DFT results

DFT (LDA) gives CuPd3O (space group Pm-3m, no. 221) a V/N of 13.2 Å^3/atom. r2SCAN-L gives Ir2Si (space group Fm-3m, no. 225) an E_form of -0.46 eV atom⁻¹. TPSS gives NiPtCoSi3 (space group Pmm2, no. 25) (-1% biaxial strain parallel to (100)) an average DOS within approximately ±0.2 eV of the Fermi level of 0.548 states/eV per atom. DFT-HSE06 gives BiAuEu (space group P63/mmc, no. 194) a theoretical VBM–CBM gap of 0.00 eV. r2SCAN+D3(BJ) predicts that PtVS3Se (space group P3m1, no. 156) (spin polarization neglected) has an average DOS within approximately ±0.4 eV of the Fermi level of 0.438 states/eV per atom and an energy difference E − EFM (reference initialized as FM) of 244.1 meV per V atom. DFT-PBEsol gives a 2D slab of InTe (indium(II) telluride) (lattice parameters set to InSe values) an ionisation energy of 4.79 eV. HSE06+D3(BJ) predicts that YOI (space group R-3m) (+1.2% biaxial strain in the (0001) plane) has a theoretical minimum direct band gap of 3.474 eV. DFT (LDA) gives C36H30Se6 (space group P-1, no. 2) (remark: doubtful: it includes the strain energy of another functional's geometry) an E_form of 0.09 eV atom⁻¹.